Simulation summary

When As$_{4}$BeMgSi$_{2}$ in I$\bar{4}$2m is calculated with GGA-PBEsol, the electron band mass is 0.16 m_0.
We ran r²SCAN on ordered Zn$_{0.75}$Hg$_{0.25}$Se in Cm and found that its electron band mass is 0.09 m_0.
We ran GGA-PBEsol on ordered Cs$_{2}$AuSb$_{0.5}$P$_{0.5}$ in Amm2 and found that its electron band mass is 0.44 m_0.
We ran HSE on ordered Hf$_{0.5}$Zr$_{0.5}$RhAs in R3m and found that its electron band mass is 0.95 m_0.
We ran SCAN+rVV10 on ClHK$_{2}$O in P2$_{1}$/m and found that its electron band mass is 0.46 m_0.
We ran TASK on CuNa$_{2}$S$_{4}$Ta in I$\bar{4}$2m (remark: doubtful) and found that its electron band mass is 0.76 m_0.
When SnPbGeTe3 in Cc is calculated with r²SCAN, the electron band mass is 0.22 m_0.
We ran r²SCAN on ordered Mg$_{0.5}$Zn$_{0.5}$Se in R3m and found that its electron band mass is 0.16 m_0.
We ran GGA-PBEsol on ordered In$_{0.25}$Al$_{0.5}$Ga$_{0.25}$P$_{0.25}$Sb$_{0.75}$ in Cm (remark: doubtful: the gap is so narrow that the bands may be inverted) and found that its electron band mass is 0.14 m_0.
We ran LDA on HfAuIn in F-43m and found that its electron band mass is 0.31 m_0.
We ran LMBJ on O$_{4}$SbSc in Cmmm and found that its electron band mass is 0.45 m_0.
We ran TASK on MoSeTe in Cm (remark: doubtful) and found that its electron band mass is 0.85 m_0.
We ran r²SCAN on HfZrGe2O8 in Cmmm and found that its electron band mass is 0.39 m_0.
When B$_{2}$InLuO$_{6}$ in R$\bar{3}$ is calculated with LDA, the electron band mass is 0.57 m_0.
We ran MS1 on AsCa$_{3}$Na$_{3}$Sb$_{2}$ in P$\bar{6}$2m and found that its electron band mass is 0.51 m_0.
We ran TASK on K2NaLiZn2S4 in C222 and found that its electron band mass is 0.38 m_0.